{"formula": "TiB₂(0001)/w-Al₀.₇₅Sc₀.₂₅N(0001)/TiB₂(0001) junction in short circuit with B termination of both electrodes", "case": "8 cation planes thick, ordered alloy with zigzag chains of the rarer cation, AlB2-type TiB2 strained to fit the film, abrupt single-domain model, planes counted from the interface that the polarization points away from", "xc": "r²SCAN+rVV10", "remark": "not checked against measurements; the electrode is strained by up to 6.8%", "mean cation Bader charge in cation plane 1 [e]": 2.26, "mean cation Bader charge in cation plane 2 [e]": 2.26, "mean cation Bader charge in cation plane 3 [e]": 2.26, "mean cation Bader charge in cation plane 4 [e]": 2.26, "mean cation Bader charge in cation plane 5 [e]": 2.26, "mean cation Bader charge in cation plane 6 [e]": 2.26}